Calculated properties

[LAK on r2SCAN geometries] InGaZnO4 (amorphous), Ga atom (bonded to 4 O; 3.92 Å from the defect) at interstitial H (charge -1; as H on metal; nearest metals Zn at 1.8 Å, Ga at 1.8 Å, In at 2.1 Å, In at 2.7 Å and Zn at 3.1 Å) (remark: such values missed their lab check; a learned potential made the glass; usually not the lowest form at this charge): ⁷¹Ga quadrupole coupling constant (C_Q) = -11.2 MHz